DFT-r2SCAN predicts that CuAl5Te8 (#111) has a r2SCAN gap without the coupling of 1.17 eV.
r2SCAN+rVV10 predicts that Na2CaOsCl8 (P2/m) has an electrons per atom (filled shells, Os 5d) of 6.0, a band centre from the valence band top (filled shells, Os 5d) of -3.31 eV, an electrons per atom (filled shells, Cl 3p) of 5.5 and a band centre from the valence band top (filled shells, Cl 3p) of -2.69 eV.
r2SCAN+rVV10 predicts that La6SnAs4 (#63) has a field gradient Vzz (Sn) of -8.38 ×10²¹ V/m² and a field gradient's asymmetry (Sn) of 0.48.
DFT-r2SCAN gives TiNb2Pd (#99) a states at the Fermi level of 0.78 per eV per atom.